Simulation summary

Task: estimate the r2SCAN+rVV10 result for 43.2Ta2O5·16.8Nb2O5·24ZrO2·16HfO2 glass (remark: a learned potential made the glass; this method failed its lab check; its conductivities tend to be low).
Answer: Allen–Feldman thermal conductivity κ_AF at T = 100 K 0.377 W m⁻¹ K⁻¹, Allen–Feldman thermal conductivity κ_AF at T = 150 K 0.513 W m⁻¹ K⁻¹, Allen–Feldman thermal conductivity κ_AF at T = 200 K 0.613 W m⁻¹ K⁻¹, Allen–Feldman thermal conductivity κ_AF at T = 250 K 0.686 W m⁻¹ K⁻¹, Allen–Feldman thermal conductivity κ_AF at T = 400 K 0.811 W m⁻¹ K⁻¹ and Allen–Feldman thermal conductivity κ_AF at T = 500 K 0.852 W m⁻¹ K⁻¹

Task: estimate the r2SCAN+rVV10 result for amorphous Ti85Te15 oxide (remark: a learned potential made the glass; this method failed its lab check; its conductivities tend to be low).
Answer: Allen–Feldman thermal conductivity κ_AF at T = 100 K 0.460 W m⁻¹ K⁻¹, Allen–Feldman thermal conductivity κ_AF at T = 150 K 0.673 W m⁻¹ K⁻¹, Allen–Feldman thermal conductivity κ_AF at T = 200 K 0.828 W m⁻¹ K⁻¹, Allen–Feldman thermal conductivity κ_AF at T = 250 K 0.940 W m⁻¹ K⁻¹, Allen–Feldman thermal conductivity κ_AF at T = 400 K 1.12 W m⁻¹ K⁻¹ and Allen–Feldman thermal conductivity κ_AF at T = 500 K 1.18 W m⁻¹ K⁻¹

Q: What does r2SCAN+rVV10 give for Si35C65 glass (at.%, ρ = 2.462 g/cm³) (remark: a learned potential made the glass; this method failed its lab check; its conductivities tend to be low)?
A: The Allen–Feldman thermal conductivity κ_AF at T = 100 K is 0.429 W m⁻¹ K⁻¹, the Allen–Feldman thermal conductivity κ_AF at T = 150 K is 0.669 W m⁻¹ K⁻¹, the Allen–Feldman thermal conductivity κ_AF at T = 200 K is 0.839 W m⁻¹ K⁻¹, the Allen–Feldman thermal conductivity κ_AF at T = 250 K is 0.955 W m⁻¹ K⁻¹, the Allen–Feldman thermal conductivity κ_AF at T = 400 K is 1.13 W m⁻¹ K⁻¹ and the Allen–Feldman thermal conductivity κ_AF at T = 500 K is 1.19 W m⁻¹ K⁻¹.

Task: estimate the r2SCAN+rVV10 result for 44.9Al2O3·34.8ZrO2·20.3MgO glass (remark: a learned potential made the glass; this method failed its lab check; its conductivities tend to be low).
Answer: Allen–Feldman thermal conductivity κ_AF at T = 600 K 1.49 W m⁻¹ K⁻¹

Task: estimate the r2SCAN+rVV10 result for (Al2O3)0.57(Bi2O3)0.43 glass (remark: a learned potential made the glass; this method failed its lab check; its conductivities tend to be low).
Answer: Allen–Feldman thermal conductivity κ_AF at T = 100 K 0.316 W m⁻¹ K⁻¹, Allen–Feldman thermal conductivity κ_AF at T = 150 K 0.453 W m⁻¹ K⁻¹, Allen–Feldman thermal conductivity κ_AF at T = 200 K 0.553 W m⁻¹ K⁻¹, Allen–Feldman thermal conductivity κ_AF at T = 250 K 0.625 W m⁻¹ K⁻¹, Allen–Feldman thermal conductivity κ_AF at T = 400 K 0.741 W m⁻¹ K⁻¹ and Allen–Feldman thermal conductivity κ_AF at T = 500 K 0.778 W m⁻¹ K⁻¹

Task: estimate the r2SCAN+rVV10 result for Si glass (ρ = 2.332 g/cm³) (remark: a learned potential made the glass; this method failed its lab check; its conductivities tend to be low).
Answer: Allen–Feldman thermal conductivity κ_AF at T = 100 K 0.535 W m⁻¹ K⁻¹, Allen–Feldman thermal conductivity κ_AF at T = 150 K 0.714 W m⁻¹ K⁻¹, Allen–Feldman thermal conductivity κ_AF at T = 200 K 0.814 W m⁻¹ K⁻¹, Allen–Feldman thermal conductivity κ_AF at T = 250 K 0.873 W m⁻¹ K⁻¹, Allen–Feldman thermal conductivity κ_AF at T = 400 K 0.949 W m⁻¹ K⁻¹ and Allen–Feldman thermal conductivity κ_AF at T = 500 K 0.969 W m⁻¹ K⁻¹

Q: What does r2SCAN+rVV10 give for amorphous C32Si29N26H13 at 2.337 g/cm³ (remark: a learned potential made the glass; this method failed its lab check; its conductivities tend to be low)?
A: The Allen–Feldman thermal conductivity κ_AF at T = 100 K is 0.407 W m⁻¹ K⁻¹, the Allen–Feldman thermal conductivity κ_AF at T = 150 K is 0.642 W m⁻¹ K⁻¹, the Allen–Feldman thermal conductivity κ_AF at T = 200 K is 0.818 W m⁻¹ K⁻¹, the Allen–Feldman thermal conductivity κ_AF at T = 250 K is 0.943 W m⁻¹ K⁻¹, the Allen–Feldman thermal conductivity κ_AF at T = 400 K is 1.15 W m⁻¹ K⁻¹ and the Allen–Feldman thermal conductivity κ_AF at T = 500 K is 1.21 W m⁻¹ K⁻¹.

Q: What does r2SCAN+rVV10 give for Ge42S58 glass (remark: a learned potential made the glass; this method failed its lab check; its conductivities tend to be low)?
A: The Allen–Feldman thermal conductivity κ_AF at T = 600 K is 0.246 W m⁻¹ K⁻¹.

Task: estimate the r2SCAN+rVV10 result for Al0.65Si0.35O1.26N0.277 glass (remark: a learned potential made the glass; this method failed its lab check; its conductivities tend to be low).
Answer: Allen–Feldman thermal conductivity κ_AF at T = 100 K 0.503 W m⁻¹ K⁻¹, Allen–Feldman thermal conductivity κ_AF at T = 150 K 0.786 W m⁻¹ K⁻¹, Allen–Feldman thermal conductivity κ_AF at T = 200 K 1.00 W m⁻¹ K⁻¹, Allen–Feldman thermal conductivity κ_AF at T = 250 K 1.16 W m⁻¹ K⁻¹, Allen–Feldman thermal conductivity κ_AF at T = 400 K 1.44 W m⁻¹ K⁻¹ and Allen–Feldman thermal conductivity κ_AF at T = 500 K 1.53 W m⁻¹ K⁻¹

Task: estimate the r2SCAN+rVV10 result for 70.1SiO2·26La2O3·3.9B2O3 glass (remark: a learned potential made the glass; this method failed its lab check; its conductivities tend to be low).
Answer: Allen–Feldman thermal conductivity κ_AF at T = 100 K 0.361 W m⁻¹ K⁻¹, Allen–Feldman thermal conductivity κ_AF at T = 150 K 0.471 W m⁻¹ K⁻¹, Allen–Feldman thermal conductivity κ_AF at T = 200 K 0.545 W m⁻¹ K⁻¹, Allen–Feldman thermal conductivity κ_AF at T = 250 K 0.598 W m⁻¹ K⁻¹, Allen–Feldman thermal conductivity κ_AF at T = 400 K 0.690 W m⁻¹ K⁻¹ and Allen–Feldman thermal conductivity κ_AF at T = 500 K 0.723 W m⁻¹ K⁻¹

Task: estimate the r2SCAN+rVV10 result for Si0.84Ba0.06B0.05La0.05O1.328N0.375 glass (remark: a learned potential made the glass; this method failed its lab check; its conductivities tend to be low).
Answer: Allen–Feldman thermal conductivity κ_AF at T = 600 K 0.978 W m⁻¹ K⁻¹

Q: What does r2SCAN+rVV10 give for 72.3HfO2·20.5Y2O3·7.2SiO2 glass (remark: a learned potential made the glass; this method failed its lab check; its conductivities tend to be low)?
A: The Allen–Feldman thermal conductivity κ_AF at T = 100 K is 0.421 W m⁻¹ K⁻¹, the Allen–Feldman thermal conductivity κ_AF at T = 150 K is 0.580 W m⁻¹ K⁻¹, the Allen–Feldman thermal conductivity κ_AF at T = 200 K is 0.695 W m⁻¹ K⁻¹, the Allen–Feldman thermal conductivity κ_AF at T = 250 K is 0.776 W m⁻¹ K⁻¹, the Allen–Feldman thermal conductivity κ_AF at T = 400 K is 0.903 W m⁻¹ K⁻¹ and the Allen–Feldman thermal conductivity κ_AF at T = 500 K is 0.941 W m⁻¹ K⁻¹.

Task: estimate the r2SCAN+rVV10 result for amorphous Ge40As21Te39 (remark: a learned potential made the glass; this method failed its lab check; its conductivities tend to be low).
Answer: Allen–Feldman thermal conductivity κ_AF at T = 100 K 0.152 W m⁻¹ K⁻¹, Allen–Feldman thermal conductivity κ_AF at T = 150 K 0.160 W m⁻¹ K⁻¹, Allen–Feldman thermal conductivity κ_AF at T = 200 K 0.163 W m⁻¹ K⁻¹, Allen–Feldman thermal conductivity κ_AF at T = 250 K 0.165 W m⁻¹ K⁻¹, Allen–Feldman thermal conductivity κ_AF at T = 400 K 0.167 W m⁻¹ K⁻¹ and Allen–Feldman thermal conductivity κ_AF at T = 500 K 0.167 W m⁻¹ K⁻¹

Q: What does r2SCAN+rVV10 give for amorphous Al60La40 oxynitride with 44% N (remark: a learned potential made the glass; this method failed its lab check; its conductivities tend to be low)?
A: The Allen–Feldman thermal conductivity κ_AF at T = 600 K is 0.950 W m⁻¹ K⁻¹.

Q: What does r2SCAN+rVV10 give for (SiO2)0.901(Al2O3)0.055(P2O5)0.044 glass (remark: a learned potential made the glass; this method failed its lab check; its conductivities tend to be low)?
A: The Allen–Feldman thermal conductivity κ_AF at T = 600 K is 1.14 W m⁻¹ K⁻¹.

Task: estimate the r2SCAN+rVV10 result for amorphous La51Ta49 oxide (remark: a learned potential made the glass; this method failed its lab check; its conductivities tend to be low).
Answer: Allen–Feldman thermal conductivity κ_AF at T = 100 K 0.379 W m⁻¹ K⁻¹, Allen–Feldman thermal conductivity κ_AF at T = 150 K 0.495 W m⁻¹ K⁻¹, Allen–Feldman thermal conductivity κ_AF at T = 200 K 0.577 W m⁻¹ K⁻¹, Allen–Feldman thermal conductivity κ_AF at T = 250 K 0.636 W m⁻¹ K⁻¹, Allen–Feldman thermal conductivity κ_AF at T = 400 K 0.731 W m⁻¹ K⁻¹ and Allen–Feldman thermal conductivity κ_AF at T = 500 K 0.760 W m⁻¹ K⁻¹

Q: What does r2SCAN+rVV10 give for 19.1Al2O3·35.5TiO2·32.9ZrO2·12.5La2O3 glass (remark: a learned potential made the glass; this method failed its lab check; its conductivities tend to be low)?
A: The Allen–Feldman thermal conductivity κ_AF at T = 600 K is 1.13 W m⁻¹ K⁻¹.

Q: What does r2SCAN+rVV10 give for 72.6SiO2·17.2Y2O3·10.2Al2O3 glass (remark: a learned potential made the glass; this method failed its lab check; its conductivities tend to be low)?
A: The Allen–Feldman thermal conductivity κ_AF at T = 600 K is 0.964 W m⁻¹ K⁻¹.

Task: estimate the r2SCAN+rVV10 result for amorphous Zn77Ge13W10 oxide (remark: a learned potential made the glass; this method failed its lab check; its conductivities tend to be low).
Answer: Allen–Feldman thermal conductivity κ_AF at T = 600 K 0.752 W m⁻¹ K⁻¹

Task: estimate the r2SCAN+rVV10 result for (HfO2)0.969(Nb2O5)0.031 glass (remark: a learned potential made the glass; this method failed its lab check; its conductivities tend to be low).
Answer: Allen–Feldman thermal conductivity κ_AF at T = 600 K 1.04 W m⁻¹ K⁻¹

Q: What does r2SCAN+rVV10 give for 56Ta2O5·30Nb2O5·14Bi2O3 glass (remark: a learned potential made the glass; this method failed its lab check; its conductivities tend to be low)?
A: The Allen–Feldman thermal conductivity κ_AF at T = 600 K is 0.749 W m⁻¹ K⁻¹.

Q: What does r2SCAN+rVV10 give for Sb40S60 glass (at.%) (remark: a learned potential made the glass; this method failed its lab check; its conductivities tend to be low)?
A: The Allen–Feldman thermal conductivity κ_AF at T = 600 K is 0.229 W m⁻¹ K⁻¹.

Q: What does r2SCAN+rVV10 give for Si58H42 glass (at.%, ρ = 1.776 g/cm³) (remark: a learned potential made the glass; this method failed its lab check; its conductivities tend to be low)?
A: The Allen–Feldman thermal conductivity κ_AF at T = 600 K is 0.481 W m⁻¹ K⁻¹.

Q: What does r2SCAN+rVV10 give for 81.3HfO2·9.9Ta2O5·8.8GeO2 glass (remark: a learned potential made the glass; this method failed its lab check; its conductivities tend to be low)?
A: The Allen–Feldman thermal conductivity κ_AF at T = 100 K is 0.391 W m⁻¹ K⁻¹, the Allen–Feldman thermal conductivity κ_AF at T = 150 K is 0.535 W m⁻¹ K⁻¹, the Allen–Feldman thermal conductivity κ_AF at T = 200 K is 0.645 W m⁻¹ K⁻¹, the Allen–Feldman thermal conductivity κ_AF at T = 250 K is 0.727 W m⁻¹ K⁻¹, the Allen–Feldman thermal conductivity κ_AF at T = 400 K is 0.863 W m⁻¹ K⁻¹ and the Allen–Feldman thermal conductivity κ_AF at T = 500 K is 0.907 W m⁻¹ K⁻¹.

Task: estimate the r2SCAN+rVV10 result for 55Al2O3·45MgO glass (remark: a learned potential made the glass; this method failed its lab check; its conductivities tend to be low).
Answer: Allen–Feldman thermal conductivity κ_AF at T = 600 K 1.86 W m⁻¹ K⁻¹

Q: What does r2SCAN+rVV10 give for Si0.62Mg0.38O0.572N0.699 glass (remark: a learned potential made the glass; this method failed its lab check; its conductivities tend to be low)?
A: The Allen–Feldman thermal conductivity κ_AF at T = 100 K is 0.511 W m⁻¹ K⁻¹, the Allen–Feldman thermal conductivity κ_AF at T = 150 K is 0.788 W m⁻¹ K⁻¹, the Allen–Feldman thermal conductivity κ_AF at T = 200 K is 0.989 W m⁻¹ K⁻¹, the Allen–Feldman thermal conductivity κ_AF at T = 250 K is 1.13 W m⁻¹ K⁻¹, the Allen–Feldman thermal conductivity κ_AF at T = 400 K is 1.38 W m⁻¹ K⁻¹ and the Allen–Feldman thermal conductivity κ_AF at T = 500 K is 1.46 W m⁻¹ K⁻¹.

Task: estimate the r2SCAN+rVV10 result for Si34B44C22 glass (at.%, ρ = 2.098 g/cm³) (remark: a learned potential made the glass; the alloy has partly unmixed; this method failed its lab check; its conductivities tend to be low).
Answer: Allen–Feldman thermal conductivity κ_AF at T = 100 K 0.389 W m⁻¹ K⁻¹, Allen–Feldman thermal conductivity κ_AF at T = 150 K 0.590 W m⁻¹ K⁻¹, Allen–Feldman thermal conductivity κ_AF at T = 200 K 0.730 W m⁻¹ K⁻¹, Allen–Feldman thermal conductivity κ_AF at T = 250 K 0.824 W m⁻¹ K⁻¹, Allen–Feldman thermal conductivity κ_AF at T = 400 K 0.968 W m⁻¹ K⁻¹ and Allen–Feldman thermal conductivity κ_AF at T = 500 K 1.01 W m⁻¹ K⁻¹

Task: estimate the r2SCAN+rVV10 result for amorphous Si67H33 at 2.074 g/cm³ (remark: a learned potential made the glass; this method failed its lab check; its conductivities tend to be low).
Answer: Allen–Feldman thermal conductivity κ_AF at T = 600 K 0.602 W m⁻¹ K⁻¹

Task: estimate the r2SCAN+rVV10 result for 65.9ZrO2·11.7Y2O3·22.3TiO2 glass (remark: a learned potential made the glass; this method failed its lab check; its conductivities tend to be low).
Answer: Allen–Feldman thermal conductivity κ_AF at T = 600 K 1.21 W m⁻¹ K⁻¹

Q: What does r2SCAN+rVV10 give for Y0.39Hf0.31Zr0.3O1.119N0.457 glass (remark: a learned potential made the glass; this method failed its lab check; its conductivities tend to be low)?
A: The Allen–Feldman thermal conductivity κ_AF at T = 100 K is 0.445 W m⁻¹ K⁻¹, the Allen–Feldman thermal conductivity κ_AF at T = 150 K is 0.611 W m⁻¹ K⁻¹, the Allen–Feldman thermal conductivity κ_AF at T = 200 K is 0.729 W m⁻¹ K⁻¹, the Allen–Feldman thermal conductivity κ_AF at T = 250 K is 0.812 W m⁻¹ K⁻¹, the Allen–Feldman thermal conductivity κ_AF at T = 400 K is 0.939 W m⁻¹ K⁻¹ and the Allen–Feldman thermal conductivity κ_AF at T = 500 K is 0.977 W m⁻¹ K⁻¹.

Task: estimate the r2SCAN+rVV10 result for amorphous Si72Al28 oxynitride with 37% N (remark: a learned potential made the glass; this method failed its lab check; its conductivities tend to be low).
Answer: Allen–Feldman thermal conductivity κ_AF at T = 100 K 0.465 W m⁻¹ K⁻¹, Allen–Feldman thermal conductivity κ_AF at T = 150 K 0.714 W m⁻¹ K⁻¹, Allen–Feldman thermal conductivity κ_AF at T = 200 K 0.899 W m⁻¹ K⁻¹, Allen–Feldman thermal conductivity κ_AF at T = 250 K 1.04 W m⁻¹ K⁻¹, Allen–Feldman thermal conductivity κ_AF at T = 400 K 1.28 W m⁻¹ K⁻¹ and Allen–Feldman thermal conductivity κ_AF at T = 500 K 1.36 W m⁻¹ K⁻¹

Q: What does r2SCAN+rVV10 give for Ge5P15Te47S33 glass (remark: a learned potential made the glass; the alloy has partly unmixed; this method failed its lab check; its conductivities tend to be low)?
A: The Allen–Feldman thermal conductivity κ_AF at T = 600 K is 0.137 W m⁻¹ K⁻¹.